{"formula": "Co4HfZrSi4", "sg": "C2/m", "case": "+0.75% biaxial strain in the (100) plane", "xc": "PBE", "electronic density of states near the Fermi level (within about 0.2 eV) [states/eV per atom]": 0.579, "strain energy Es [meV atom⁻¹]": 1.673, "mean in-plane stress σ∥ (positive = tensile) [GPa]": 2.399}
{"formula": "Ga2NP", "sg": "P3m1, trigonal", "xc": "r2SCAN", "electronic density of states near the Fermi level (within about 0.2 eV) [states/eV per atom]": 0.059, "GH [GPa]": 63.54, "polycrystalline Young's modulus (Hill) [GPa]": 161.2, "second-order elastic constant C11 [GPa]": 193.9, "second-order elastic constant C12 [GPa]": 81.02, "second-order elastic constant C13 [GPa]": 57.60}
{"formula": "Au2SbBi", "sg": "P4/mmm", "xc": "PBE", "electronic density of states near the Fermi level (within about 0.2 eV) [states/eV per atom]": 0.532, "⟨vF⟩ [10⁵ m/s]": 8.302}
{"formula": "ordered Hf0.5Zr0.5N", "sg": "P4/nmm, tetragonal", "case": "+2% isotropic strain within the (001) plane", "xc": "PBE", "electronic density of states near the Fermi level (within about 0.2 eV) [states/eV per atom]": 0.320, "mean in-plane stress σ∥ (positive = tensile) [GPa]": 10.48}